When TiNbSb (I4/mmm) is calculated with PBEsol, the V/N is 19.0 Å^3/atom.

When TaVNi6 (Cmmm, #65) (+3% uniaxial strain along [100]) is calculated with HSE06, the lowest zone-centre optic mode frequency (negative when imaginary) is 108.8 cm-1.

When Al2Se2Te (I41md) (at 8 GPa) is calculated with r2SCAN (remark: without LO-TO splitting), the highest Γ-point phonon frequency is 474 cm-1.

When W5Nb3 (P-4m2, #115) (on the lattice of W5Mo3) is calculated with HSE06, the theoretical band-gap energy is 0.00 eV.

When K2ThBr6 (P-31m, #162) is calculated with LAK (remark: doubtful: it includes the strain energy of another functional's geometry), the heat of formation is -2.18 eV/atom.

When Ca2SbI (R-3m, #166) is calculated with PET-OMAD-S (machine-learned potential), the G_Hill is 15.63 GPa, the Hill-averaged Young's modulus is 39.24 GPa, the elastic constant C11 is 54.23 GPa, the elastic constant C12 is 18.79 GPa, the elastic constant C13 is 14.96 GPa and the elastic constant C33 is 38.55 GPa.

When Zr2Pd3Ag (P4mm) is calculated with HSE06, the theoretical band-gap energy is 0.00 eV.

We ran CAM-B3LYP on BeAg2TiSe4 (I-4, #82) (at 2 GPa) and found that its V/N is 23.1 Å^3/atom.